Calculated properties

1. monoclinic Hf0.5Zr0.5O2, space group P21/c, with Te substituted on 12.5% of the cation sublattice, zero external stress, random alloy modelled by one Hf14Zr14Te4O64 SQS: PBEsol (remark: not checked against measurements) smallest of the three pseudocubic lattice parameters 5.156 angstrom, intermediate pseudo-cubic cell parameter 5.196 angstrom, longest pseudocubic axis 5.351 angstrom
2. antipolar orthorhombic (Pbca) Hf0.5Zr0.5O2 with Gd on 6.25% of the cation sites and compensating vacancies on 1.56% of the O sites, clamped to the polar phase's (111) plane at +1% biaxial strain, in its own lowest orientation, one quasi-random Hf15Zr15Gd2O63 cell: r2SCAN (remark: not checked against measurements) smallest of the three pseudocubic lattice parameters 5.073 angstrom, intermediate pseudo-cubic cell parameter 5.131 angstrom, longest pseudocubic axis 5.288 angstrom
3. tetragonal HfO2:Gd,Ta (P42/nmc, 3.12% Gd and 3.12% Ta relative to all cations), zero external stress, random alloy modelled by one Hf30GdTaO64 SQS: HSE06 (remark: not checked against measurements; the tetragonal cell is distorted, and is tetragonal only on average) smallest of the three pseudocubic lattice parameters 5.080 angstrom, intermediate pseudo-cubic cell parameter 5.081 angstrom, longest pseudocubic axis 5.198 angstrom
4. Al,Ce-codoped m-ZrO2 (P21/c), 6.25% Al and 3.12% Ce per cation site, compensating V_O on 1.56% of O sites, zero external stress, random alloy modelled by one Zr29Al2CeO63 SQS: r²SCAN+rVV10 (remark: not checked against measurements) smallest of the three pseudocubic lattice parameters 5.130 angstrom, intermediate pseudo-cubic cell parameter 5.200 angstrom, longest pseudocubic axis 5.284 angstrom
5. tetragonal (P42/nmc) HfO2 with Sc on 6.25% of the cation sites and compensating vacancies on 1.56% of the O sites, clamped to the polar phase's (111) plane at +1% biaxial strain, in its own lowest orientation, one quasi-random Hf30Sc2O63 cell: r²SCAN+rVV10 (remark: not checked against measurements; the tetragonal cell is distorted, and is tetragonal only on average) smallest of the three pseudocubic lattice parameters 5.047 angstrom, intermediate pseudo-cubic cell parameter 5.098 angstrom, longest pseudocubic axis 5.156 angstrom
6. P21/c monoclinic phase of Hf0.5Zr0.5O2 with Gd dopants on 6.25% of cation sites and Ta co-dopants on 6.25%, zero external stress, random alloy modelled by one Hf14Zr14Gd2Ta2O64 SQS: r2SCAN (remark: not checked against measurements) smallest of the three pseudocubic lattice parameters 5.149 angstrom, intermediate pseudo-cubic cell parameter 5.216 angstrom, longest pseudocubic axis 5.326 angstrom
7. P21/c monoclinic phase of ZrO2 with Y dopants on 12.5% of cation sites and W co-dopants on 6.25%, zero external stress, random alloy modelled by one Zr26Y4W2O64 SQS: r²SCAN+rVV10 (remark: not checked against measurements) smallest of the three pseudocubic lattice parameters 5.149 angstrom, intermediate pseudo-cubic cell parameter 5.252 angstrom, longest pseudocubic axis 5.289 angstrom
8. monoclinic (P21/c) ZrO2 with Er on 6.25% of the cation sites and compensating vacancies on 1.56% of the O sites, clamped to the polar phase's (001) plane at 0% biaxial strain, in its own lowest orientation, one quasi-random Zr30Er2O63 cell: r2SCAN (remark: not checked against measurements) smallest of the three pseudocubic lattice parameters 5.086 angstrom, intermediate pseudo-cubic cell parameter 5.294 angstrom, longest pseudocubic axis 5.336 angstrom
9. monoclinic (P21/c) Hf0.5Zr0.5O2 with Er on 6.25% of the cation sites and compensating vacancies on 1.56% of the O sites, clamped to the polar phase's (001) plane at 0% biaxial strain, in its own lowest orientation, one quasi-random Hf15Zr15Er2O63 cell: r2SCAN (remark: not checked against measurements) smallest of the three pseudocubic lattice parameters 5.065 angstrom, intermediate pseudo-cubic cell parameter 5.277 angstrom, longest pseudocubic axis 5.322 angstrom
10. P21/c monoclinic phase of ZrO2 with Al dopants on 6.25% of cation sites and V co-dopants on 6.25%, zero external stress, random alloy modelled by one Zr28Al2V2O64 SQS: HSE06 (remark: not checked against measurements) smallest of the three pseudocubic lattice parameters 5.114 angstrom, intermediate pseudo-cubic cell parameter 5.122 angstrom, longest pseudocubic axis 5.349 angstrom
11. tetragonal polymorph of HfO2 (P42/nmc) with titanium replacing 6.25% of the host cations, polar-phase (111) in-plane lattice, ε_∥ = 0%, this phase in its lowest-energy epitaxial orientation, single quasirandom Hf30Ti2O64 supercell: LDA (remark: not checked against measurements) smallest of the three pseudocubic lattice parameters 5.001 angstrom, intermediate pseudo-cubic cell parameter 5.015 angstrom, longest pseudocubic axis 5.127 angstrom
12. ZrO2 + 3.12 at.% Pb (cation basis), orthorhombic Pbca, antipolar, with 1.56% of O sites empty to balance the dopant charge, zero external stress, random alloy modelled by one Zr31PbO63 SQS: r²SCAN+rVV10 (remark: not checked against measurements) smallest of the three pseudocubic lattice parameters 5.026 angstrom, intermediate pseudo-cubic cell parameter 5.104 angstrom, longest pseudocubic axis 5.276 angstrom